r2SCAN on HSE06 geometries gives the tantalum-hydrogen pair (Ta_Hf–H_i) in m-HfO2 (charge +1, spin 1/2, about C1 symmetry, nucleus: Ta with 7 O at 2.06 to 2.19 Å and 1 H at 2.35 Å, part of the defect and with the most spin) (remark: transition-metal guests' couplings missed their lab check; this charge is never the stable one; the orbital term is left out, and may be large; the isotropic part lacks core polarization; in a test radical the isotropic part was over 25% off the all-electron value) an A_dip(¹⁸¹Ta) (A∥ = A_iso + 2A_dip) of -56.6 MHz.
HSE06 predicts that Ga on As's site next to N on As's site in zinc-blende GaAs (space group F-43m) (charge +1, spin 1/2, about C1 symmetry, nucleus: Ga with 1 N at 2.03 Å, 1 Ga at 2.46 Å and 2 As at 2.54 to 2.58 Å, 2.46 Å from the atom with the most spin) has a site spin magnetisation (Voronoi-cell integration) of 0.041 electrons, a Ns↑ − Ns↓ in the atom's PAW sphere of 0.003 electrons, a Np↑ − Np↓ in the atom's PAW sphere of 0.030 electrons and an atomic d spin population ρd (PAW sphere) of 0.006 electrons.